Computed values

We ran LDA on AlBN$_{2}$ [Aem2] (remark: doubtful: it includes the strain energy of another functional's geometry) and found that its formation energy is -1.3 eV per atom.

We ran PBEsol on ScBP$_{2}$ [P3m1] and found that its formation energy is -0.2 eV per atom.

We ran SevenNet-0 (machine-learned potential) on Ga$_{6}$AlN$_{7}$ [C2/m] and found that its formation energy is -0.3 eV per atom.

We ran PBEsol on ordered Cs$_{0.5}$Rb$_{0.5}$PbI$_{3}$ [P4/mmm] and found that its formation energy is -1.1 eV per atom.

We ran r²SCAN on ZrVC$_{2}$ [P4/mmm] and found that its formation energy is -0.6 eV per atom.

We ran PBE on Hf$_{4}$C$_{3}$N [R$\bar{3}$m] (remark: doubtful) and found that its formation energy is -1.2 eV per atom.

When Co2Te3 [R-3] is calculated with r²SCAN (remark: doubtful: it includes the strain energy of another functional's geometry), the formation energy is -0.1 eV per atom.

We ran PET-OMAD-S+D3(BJ) (machine-learned potential) on Cd₂SbVAs₄ [Pmm2] and found that its formation energy is 0.2 eV per atom.

We ran PBE on InGaPSb [P2221] and found that its formation energy is -0.2 eV per atom.

When AlB$_{2}$N$_{3}$ [P3m1] is calculated with LDA (remark: doubtful: it includes the strain energy of another functional's geometry), the formation energy is -1.0 eV per atom.

When Sr3HfTi2O9 [P4/mmm] is calculated with PBEsol, the formation energy is -3.3 eV per atom.

We ran PET-OMat-S (machine-learned potential) on CoNiSi2 [P21] and found that its formation energy is -0.5 eV per atom.

We ran PBE on BaNb$_{2}$Ta$_{2}$O$_{11}$ [R$\bar{3}$m] and found that its formation energy is -2.8 eV per atom.

When KLaZr$_{2}$O$_{6}$ [Amm2] is calculated with PBEsol, the formation energy is -3.3 eV per atom.

We ran PBE on La$_{2}$PdZn [P4/mmm] and found that its formation energy is -0.5 eV per atom.

When ordered Ga$_{0.5}$Al$_{0.5}$ [R$\bar{3}$m] is calculated with LDA (remark: doubtful: it includes the strain energy of another functional's geometry), the formation energy is 0.0 eV per atom.

When Al$_{3}$PAsSb [Imm2] is calculated with PBE (remark: doubtful: it includes the strain energy of another functional's geometry), the formation energy is -0.4 eV per atom.

We ran PBEsol on In$_{2}$AlSbAs$_{2}$ [P3m1] and found that its formation energy is -0.2 eV per atom.

When ordered Cd$_{0.5}$Zn$_{0.5}$SnO$_{2}$ [P4mm] is calculated with SevenNet-0 (machine-learned potential) (remark: doubtful: it includes the strain energy of another functional's geometry), the formation energy is -1.1 eV per atom.

When In$_{2}$AlB$_{3}$P$_{6}$ [P$\bar{6}$] is calculated with PET-OMat-S (machine-learned potential) (remark: doubtful: it includes the strain energy of another functional's geometry), the formation energy is 0.2 eV per atom.

We ran r²SCAN on TiTa2NbC4 [P2/m] and found that its formation energy is -0.8 eV per atom.

We ran r²SCAN on Sc4YInN6 [C2/m] (remark: doubtful: it includes the strain energy of another functional's geometry) and found that its formation energy is -1.8 eV per atom.

When AuCdPb$_{8}$ [C222] is calculated with MACE-MPA-0 (machine-learned potential), the formation energy is 0.0 eV per atom.

We ran TPSS on PbSiSe$_{3}$ [R3m] (remark: doubtful: it includes the strain energy of another functional's geometry) and found that its formation energy is -0.3 eV per atom.